Computed values

Within r²SCAN, a Zn atom (bonded to 5 O; 3.00 Å from the defect) at an O vacancy holding one H (charge -1; as H on metal; the missing O was bonded to 1 In and 3 Zn; nearest metals In at 1.4 Å, Zn at 2.2 Å, Zn at 2.4 Å, Zn at 3.0 Å and In at 3.2 Å) in InGaZnO<sub>4</sub> (amorphous) (remark: such values missed their lab check; a learned potential made the glass; metals trap two of the electrons, and in HSE06 such forms are almost never as stable as charge +1; includes a lasting rearrangement of the glass) is found to have a QCC C_Q for Zn-67 of 35.7 MHz and a quadrupolar asymmetry parameter η<sub>Q</sub> of 0.34.